LaTl2Bi2 (Cmcm) was studied in Meep, on r2SCAN+rVV10, where its WGP extinction ratio at 248 nm equals 22.1 dB and its transmittance of the wire-grid polariser at a wavelength of 248 nm equals 49 %. Within Meep, on r2SCAN, Sc2Cu3Si (P63/mmc) is found to have a WGP extinction ratio at 365 nm of 24.5 dB and a transmittance of the wire-grid polariser at a wavelength of 365 nm of 65 %. Within PBEsol, cubic Nb3Sn is found to have a density of 9.08 g/cc, an energy relative to the most stable decomposition products of -63 meV atom⁻¹ and a Fermi-level density of states of 1.86 per eV per atom. When Nb3Sn (Pm-3n) is measured, the density is 8.91 g/cm³ (x-ray lattice parameters). Ho2InTe (Cmcm) was studied in r2SCAN+rVV10, where its volume equals 27.5 A^3/atom. Within r2SCAN+U, Mg2CoV2O8 (Cmce) is found to have a phonon mean free path at 50% cumulative lattice thermal conductivity at room temperature (BTE, r2SCAN+U) of 46.4 nm and a r2SCAN+U BTE 4ph share of heat-carrying phonon scattering at room temperature of 4.0 %. Within r2SCAN, CaAuGa(201) (Pnma) is found to have a surface energy σ of 0.92 J/m^2. Within r2SCAN+rVV10, InGaSeS (P-3m1) is found to have a magnetic moment of 0.00 μB per atom. Within a learned potential, harmonic, on a structure that the potential relaxed and DFT didn't, Nb3Mo3SnGe (R3) is found to have a lowest Γ-point optical phonon frequency from a machine-learned potential (negative if imaginary) of 128 cm^-1, a highest zone-centre mode wavenumber from an ML force field neglecting LO/TO splitting of 284 cm^-1, a phonon ω_min over cell-doubling q (ML potential, < 0 if imaginary) of 87 cm^-1, a frequency of the most unstable phonon mode with a machine-learned interatomic potential (negative, or 0 if all modes are stable) of 0 cm^-1, a MLIP maximum phonon frequency of 288 cm^-1 and an average phonon frequency from a machine-learning interatomic potential of 187 cm^-1. Within isotropic Eliashberg theory in r2SCAN, ScCu2 (I4/mmm) is found to have a r2SCAN-based critical temperature within the isotropic Migdal–Eliashberg formalism of 0.0 K. Within HSE06, Mg3HgTe4 (R3m) is found to have a computed band gap E_g of 1.49 eV. Within strained cells' stresses (r2SCAN+rVV10), Li2Sn2Se3 (R-3m) (temperature: 600, bands: hse06, carriers: electrons, doping: 19) is found to have a longitudinal elastic constant supplied to AMSET of 83 GPa. HgZnS2 (R3m) was studied in r2SCAN, where its phononic thermal conductivity κ_ph parallel to the crystallographic a axis at room temperature from the BTE at the r2SCAN level equals 2.00 W m-1 K-1, its b-axis lattice thermal conductivity at room temperature from the Boltzmann transport equation with r2SCAN equals 2.00 W m-1 K-1, its lattice thermal conductivity κ_L in the c direction at room temperature from the phonon BTE with the r2SCAN functional equals 1.18 W m-1 K-1, its cutoff MFP giving half of the total lattice thermal conductivity at room temperature by the BTE with the r2SCAN meta-GGA equals 9.0 nm, its average lattice thermal conductivity κ_L at room temperature without isotope scattering (Boltzmann transport equation, r2SCAN) equals 1.75 W m-1 K-1 and its four-phonon contribution to the total scattering rate of heat-carrying phonons at room temperature (BTE, r2SCAN) equals 30.5 %.